vanadium-doped 2H-MoSe2 (P63/mmc) at a doping level of 6.7×10²⁰ atoms/cm³ (4.17% Mo-site substitution), bulk layered crystal, periodic array of neutral dopants, at the undoped r2SCAN+rVV10 lattice, no spin-orbit coupling | r²SCAN on r²SCAN+rVV10 geometries (remark: the same calculation in HSE06 missed its lab check; the sampled k-points may miss some valleys) | optical effective mass (undoped host with as many holes in jellium) 1.00 m_e | unscreened plasma energy (undoped host with as many holes in jellium) 0.961 eV
clean W(110) surface, Cl atom (in Cl3W; bonded to W, and to 2 W of the surface) of the adsorbed product of the step WCl4* → WCl3* + Cl* (earlier: WCl5 dissociates at its bond to Cl), coverage 0.88 per nm² | RPBE ΔSCF on r²SCAN+rVV10 geometries (remark: its lab check passed, but had no case like this; the product may have lower forms) | core-level Cl 2p3/2 binding energy (from the Fermi level, calibrated to one measured line) 199.53 eV
(0001) face of β-Si3N4 bearing 6.0 NH2 and 6.0 NH per 100 Å², reaction N-H* + Ge(NMe2)4 → N-Ge(NMe2)3* + HNMe2 (first ligand exchange), 1.50 nm² cell | RPBE//r²SCAN+rVV10 (remark: r2SCAN+rVV10 missed its lab check on barriers) | activation barrier (from the adsorbed state) 2.91 eV | transition-state energy (relative to the separated reactants) 3.32 eV | reverse barrier (from the adsorbed products) 2.25 eV | overall barrier (largest rise from any state to a later one, desorption included) 3.32 eV
diamond (C), substitutional magnesium impurity neighboring a substitutional oxygen impurity (Mg_C–O_C), charge +2, spin 1, about C3v symmetry | PBEsol on HSE06 geometries | net spin on all the C atoms 1.87 electrons | net spin on all the Mg atoms 0.12 electrons | net spin on all the O atoms 0.00 electrons
theta-Al2O3 (C2/m), fluorine dopant on an oxygen site neighboring a hafnium dopant on an aluminum site (F_O–Hf_Al), charge -1, spin 1/2, on the O site with 3 Al at a mean 1.83 Å and the Al site with 6 O at a mean 1.93 Å, about C1 symmetry | PBEsol on HSE06 geometries | net spin on all the Al atoms 0.30 electrons | net spin on all the F atoms 0.05 electrons | net spin on all the Hf atoms 0.41 electrons | net spin on all the O atoms 0.24 electrons
the gas-phase ligand exchange ReF6 + SiH3N(CH3)2 → Re(N(CH3)2)F5 + SiH3F | ωB97X-D3(BJ) | Re-F distance (reacting bond in the first reactant) 1.82 Å | Re-F Mayer bond order (reacting bond in the first reactant) 1.07 | Hirshfeld charge on the Re in the first reactant 0.92 e | Si-N distance (reacting bond in the second reactant) 1.72 Å | Si-N Mayer bond order (reacting bond in the second reactant) 1.11 | Hirshfeld charge on the Si in the second reactant 0.34 e
near-interface C_O plus H in an a-HfO2/a-InGaZnO4 stack, 1.0 Å into the amorphous InGaZnO4 from interface 2 | HISS (remark: one site in one model; a metastable level in HSE06; the glass itself may hold the carrier; the same calculation in HSE06 missed its lab check) | transition level above valence band of amorphous InGaZnO4 (+2/+1) 2.82 eV | transition level above valence band of amorphous InGaZnO4 (0/-1) 2.65 eV
non-crystalline Al2O3 on (001)-oriented In2O3 in the bixbyite structure, O atom (bonded to 1 H at 0.98 Å and 2 Al at 1.84 to 1.90 Å; bonded to the added H; 1.7 Å into the amorphous Al2O3 from the interface) at W on In's site with added H (charge +3; spin moment 1 μB; at the interface) in a stack | r²SCAN ΔSCF on HSE06 geometries (remark: atoms' shifts narrowly missed their lab check; one small model of the interface; the mean of any spin-split line; includes a wider rearrangement of the stack; includes this model's interface dipole) | core-level O 1s binding-energy shift (relative to the mean line inside the bixbyite In2O3 without the defect) 3.57 eV
gas-phase protonolysis TS for Ta(CH3O)3(OH)2 + H2O → Ta(CH3O)2(OH)3 + CH3OH, singlet path | ωB97X-D3(BJ) | magnitude of the imaginary frequency 864 cm-1 | total Hirshfeld charge on the first reactant's atoms 0.01 e
α-cristobalite SiO2(101) with 4.9 single silanols per nm², surface O atom (bonded to Si, and to Sn of the adsorbate; 0.3 Å below the adsorbate-free surface's top heavy atom) beside the adsorbed product of the step O-SnCl* + Sb(SiMe3)3 → O-Sn(Sb(SiMe3)2)* + SiMe3Cl (earlier: SnCl2 binds at O-H and loses Cl as HCl), coverage 0.61 per nm² | r²SCAN on r²SCAN+rVV10 geometries (remark: the product may have lower forms; less sure, as electrons probably drifted into a level that the hole pulls down) | Bader charge of O (with the core hole, counting its charge) -0.87 e
PtS2/CuBiP2S6 heterostructure (monolayer on polar monolayer), √3×√3 on 1×1 cells, rotated by 30°, the polar layer strained to fit, the polar layer's dipole away from PtS2, which lies on its side without the Cu | HSE06-D3(BJ) on r²SCAN+rVV10 geometries (remark: not checked against measurements) | electrostatic potential step (vacuum above minus below) -0.399 V
gas-phase dissociation WCl5(NMe3)⁺ → WCl4(NMe3) + Cl⁺ | ωB97M-V//ωB97X-D3(BJ) (remark: not checked against measurements; far from the other functionals) | dissociation energy at 0 K 7.16 eV
ScAl (Pm-3m), cadmium diffusing by the vacancy mechanism, on Sc's site, paired with a vacancy of Sc, rich limits set by the pure elements or spontaneous vacancies, ignoring other compounds | r²SCAN (remark: this method missed its lab check; the whole cell distorts, so it may depend on the cell's size; an upper bound; diffusion in real samples may be far faster) | activation energy of diffusion with equilibrium vacancies (Sc-rich) 2.67 eV | activation energy of diffusion with equilibrium vacancies (Al-rich) 1.68 eV
amorphous In-Ga-Zn oxide (In:Ga:Zn = 1:1:2), O atom (bonded to 1 In, 1 Ga and 1 Zn at 1.82 to 2.10 Å), defect-free, quenched sample 7 | r²SCAN with semicore states (remark: such values missed their lab check; a learned potential made the glass) | quadrupole coupling C_Q of ¹⁷O 4.43 MHz
Ta(CH3)(NH2)Cl2* dissociation into Ta(CH3)Cl2* + NH2* on the nitrogen-terminated (10-11) surface of ε-TaN | rev-vdW-DF2 | Ta-N distance in the transition state (breaking bond) 2.81 Å | magnitude of the transition state's imaginary frequency (rigid slab) 163 cm-1 | net Bader charge on the adsorbate in the transition state -0.49 e | zero-point correction to the forward barrier -0.05 eV
CH3CHOH/Ru(0001) precovered with dmpd at a density of 1.3 nm⁻², 1.59 nm² cell, dmpd: 2,4-dimethylpentadienyl | r²SCAN+rVV10//rev-vdW-DF2 (remark: the same calculation in rev-vdW-DF2 missed its lab check on clean surfaces; the clean surface's cell may differ in width) | change in adsorption energy from the clean surface (positive if weaker) 0.13 eV
vapor-phase conversion of AlF3 and GeH3 into AlF2 and GeH3F by an abstraction mechanism | transition-state theory with Eckart tunneling on ωB97M-V//ωB97X-D3(BJ) (remark: in ωB97M-V at 300 °C it's limited by the products' separation, so only an upper bound) | log10 of the rate constant in cm³ molecule⁻¹ s⁻¹ (100 °C, high-pressure limit) -25.6 | log10 of the rate constant in cm³ molecule⁻¹ s⁻¹ (200 °C, high-pressure limit) -22.1 | log10 of the rate constant in cm³ molecule⁻¹ s⁻¹ (300 °C, high-pressure limit) -19.8 | log10 of the rate constant in cm³ molecule⁻¹ s⁻¹ (400 °C, high-pressure limit) -18.5
amorphous gallium zinc oxide with an atomic Ga:Zn ratio of 1:1, O atom (neighbours Ga at 1.84 Å (which has 4 O), Ga at 1.86 Å (4 O), Zn at 2.02 Å (4 O)), defect-free, quenched sample 2, 1 eV broadening, energy scale calibrated to ZnO's measured peak | r²SCAN with half a core hole (remark: not checked against measurements; a learned potential made the glass) | peak cross-section of the O K-edge absorption (1st of 3 peaks) 1.27 Mb | peak cross-section of the O K-edge absorption (2nd of 3 peaks) 1.12 Mb | peak cross-section of the O K-edge absorption (3rd of 3 peaks) 0.42 Mb
Si-I, substitutional germanium impurity neighboring a substitutional platinum impurity (Ge_Si–Pt_Si), net spin 0 μB at charge 0 and 1 μB at charge -1 | HISS (remark: the spin is unsure; the pair isn't bound at some charges; this method missed its lab check) | transition level above valence band (0/-1) 1.08 eV | transition level below conduction band (0/-1) 0.34 eV
a-ZnSnO3, reaction Zn-O + H2 → Zn-H + H-O of one molecule with one Zn-O bond, at one 2.07 Å bond picked for a low transition state, with the attacked Zn bonded to 4 O, and the leaving O to 3 Zn and 1 Sn at angles of 97°, 111° and 125° to the bond, in the product | r²SCAN+rVV10 (remark: a learned potential made the glass; reducing the cations instead may be far more favourable) | distance from the attacked Zn to the leaving O 3.14 Å | distance from the attacked Zn to the molecule's attacking H 1.68 Å | distance from the molecule's attacking H to the transferred H 1.35 Å | distance from the leaving O to the transferred H 1.01 Å
unsupported (11-20)-oriented slab of 8 cation layers from the P-3m1 hexagonal polymorph of La2O3, indexed on a 3.9 × 3.9 × 6.1 Å cell, with 4 H2O taken up on each face per 41 Å² cell | r²SCAN+rVV10 (remark: not checked against measurements; some molecules are loosely bound and turn easily; sensitive to the arrangement of H) | mean Bader charge of H2O bound to 1 cation (at the face with the lower vacuum level) -0.04 e
β-phase Ga2O3 (010) facet with a hydroxyl layer of 5.8 terminally bound and 5.8 bridge-bonded OH per nm², surface O atom (bonded to H and Ga, and to Zr of the adsorbate; 0.2 Å below the adsorbate-free surface's top heavy atom; one of 2 alike) beside the adsorbed product of the step O-H* + ZrCl4 → O-ZrCl3* + HCl, coverage 0.73 per nm² | PBEsol ΔSCF on r²SCAN+rVV10 geometries (remark: its lab check passed, but had no case like this; the product may have lower forms) | core-level O 1s binding energy (from the vacuum level of the adsorbate-free surface, calibrated to one measured line) 537.17 eV | core-level O 1s binding-energy shift (relative to the substrate's own line) 1.40 eV
a-InGaZnO4 surface at a coverage of 6.9 OH/nm², gain peak (mostly the symmetric C-H stretch of CH3 bonded to Si) in the infrared difference spectrum (after less before, reacting groups only, field normal to the surface, 20 cm-1 line width) of the step O-H* + SiMe3(NMe2) → O-SiMe3* + HNMe2, 1.2 nm² cell | r²SCAN+rVV10 (remark: such values missed their lab check in r2SCAN+rVV10; one small patch, and a learned potential made the glass; the product may have lower forms) | harmonic wavenumber 3009 cm-1
the reaction Si3H8* → SiH3SiH2SiH2* + H* on Si-terminated tetragonal MoSi2(112) precovered with 4.0 PF3 per nm², 1.24 nm² cell | r²SCAN+rVV10//rev-vdW-DF2 (remark: the same calculation in rev-vdW-DF2 missed its lab check on clean surfaces' barriers; the layer has a lower arrangement that the search missed; the surface itself rearranges; counts from the reactant's rearranged layer; the top may be too high, as its layer is in a higher form than the reactant's; the search may have missed a lower arrangement of the layer) | energy of the transition state relative to the gas-phase reactant -0.17 eV | energy of the transition state less that on the clean surface, both relative to the gas 0.04 eV